DFT results

Within DFT (r2SCAN), an extra Ir atom in amorphous WO3 (charge +3, mean over cells) (remark: a learned potential made the glass) is found to have a Bader atomic charge of Ir at the migration starting point of 1.68 e, a total spin moment at the initial state (IS) of the hop of 1 μ_B, a distance from Ir to its nearest atom at the start of migration of 1.92 Å and an E_strain of the glass (initial state of migration) of 4.02 eV.